DFT results

r2SCAN meta-GGA gives Ag2PoS6V3 (P-62m) a density of 5.78 g/cm³, an energy above competing phases of -20 meV/atom and a cohesive energy of 4.14 eV/atom.